With r2SCAN, we obtain for Sc2Rh2O7 (Fd-3m, cubic) an elastic modulus c11 of 385 GPa, an elastic modulus c12 of 141 GPa and an elastic modulus c44 of 82.9 GPa.

With r2SCAN, we obtain for CuGa2SeS3 (P1, triclinic) an elastic modulus c24 of 2.7 GPa, an elastic modulus c25 of 0.9 GPa, an elastic modulus c26 of 2.6 GPa, an elastic modulus c34 of -1.9 GPa, an elastic modulus c35 of -1.5 GPa and an elastic modulus c36 of 0.1 GPa.

Calculations on HfNb2Al4 (I4/mmm, tetragonal) with r2SCAN yield an elastic modulus c11 of 246 GPa, an elastic modulus c12 of 102 GPa, an elastic modulus c13 of 80.0 GPa, an elastic modulus c33 of 240 GPa, an elastic modulus c44 of 91.6 GPa and an elastic modulus c66 of 133 GPa.

Calculations on Hg2(H4TeO6)(H6TeO6)·2H2O (P-1) with r²SCAN+rVV10 yield an elastic modulus c11 of 35.6 GPa, an elastic modulus c12 of 17.2 GPa, an elastic modulus c13 of 17.5 GPa, an elastic modulus c22 of 27.3 GPa, an elastic modulus c23 of 15.6 GPa and an elastic modulus c33 of 54.5 GPa.